We ran DFT-r2SCAN on ScIn7 (#225) and found that its E_form is -0.15 eV per atom.
We ran DFT-HSE06 on α-ZnP2 (#96) and found that its E_form is -0.33 eV per atom. Experiment gives ZnP2 (P43212) a formation enthalpy of -101.7 kJ/mol (tetragonal, 298 K).
When Ca2(CN2)I2 (#12) is calculated with r2SCAN+rVV10, the E_form is -1.38 eV per atom.
We ran DFT-r2SCAN on Mn2GaC MAX phase (P63/mmc) and found that its E_form is -0.17 eV per atom.